Simulation summary

Formula	System	Theory	Remark	Result
clean Mo(110) surface	surface Mo atom (bonded to 10 Mo, and to Si of the adsorbate; level with the adsorbate-free surface's top heavy atom; one of 2 alike) beside reacted Si(nPr)Cl3 (split into C3H7Si (on Mo) and 3 × Cl (on Mo)), at a coverage of 0.89/nm²	PBEsol ΔSCF on r2SCAN+rVV10 geometries	its lab check passed, but had no case like this; other products may be lower	Fermi-referenced Mo 3d5/2 XPS binding energy calibrated to a single measured peak 227.57 eV; Mo 3d5/2 chemical shift referenced to the substrate's own Mo 3d5/2 line -0.32 eV
bare Ru(0001)	Mo atom (in ClMoO2; bonded to 2 O and Cl, and to Ru of the surface) of the adsorbed product of the step MoO2Cl2 → MoO2Cl* + Cl*, coverage 0.99 per nm²	r2SCAN ΔSCF on r2SCAN+rVV10 geometries	its lab check passed, but had no case like this; its calibration, in a metal, may not carry over; the product may have lower forms; less sure for a transition metal in a compound	Fermi-referenced Mo 3d5/2 XPS binding energy calibrated to a single measured peak 229.41 eV
RuAl(110) (clean surface)	Mo atom (in C5MoO5; bonded to 5 C and O, and to 2 Al of the surface) of reacted Mo(CO)6 (split into C5MoO5 (on Al and Ru) and CO (on Al and Ru)), at a coverage of 1.00/nm²	r2SCAN ΔSCF on r2SCAN+rVV10 geometries	its lab check passed, but had no case like this; its calibration, in a metal, may not carry over; other products may be lower; less sure for a transition metal in a compound	Fermi-referenced Mo 3d5/2 XPS binding energy calibrated to a single measured peak 227.47 eV
amorphous Al2O3 between Mo(110) electrodes with 6.2 more O per nm²	Mo atom (bonded to 2 O at 2.10 to 2.28 Å, 1 N at 2.11 Å and 4 Mo at 2.77 to 3.27 Å; bonded to the added N; in the electrode's outer plane) at interstitial N (1.3 Å outside the electrode's outer plane) in a stack	LAK ΔSCF on r2SCAN geometries	atoms' shifts narrowly missed their lab check; one small model of the interface; the stack has a lower, rebuilt form; includes a wider rearrangement of the stack	XPS binding energy of Mo 3d5/2 with respect to the Fermi level, calibrated to a single experimental line 228.62 eV; Mo 3d XPS chemical shift from the mean line of the electrode interior in the defect-free stack 0.50 eV
α-cristobalite SiO2(101) surface with 4.9 single silanol groups per nm²	Mo atom (in C10H24MoN3; bonded to 3 N, and to O of the surface) of the adsorbed product of the step O-H* + Mo(NtBu)2(NMe2)2 → O-Mo(NtBu)2(NMe2)* + HNMe2, at a coverage of 0.61/nm²	r2SCAN ΔSCF on r2SCAN+rVV10 geometries	its lab check passed, but had no case like this; its calibration, in a metal, may not carry over; the product may have lower forms; less sure for a transition metal in a compound	Mo 3d5/2 XPS peak position on a binding-energy scale zeroed at the adsorbate-free surface's vacuum level and calibrated with one measured line 236.14 eV